compound & space group & method & remark & formation energy [eV per atom] \\
\hline
CdHgSeTe & P3m1, No. 156 & r²SCAN & doubtful: it includes the strain energy of another functional's geometry & -0.43 \\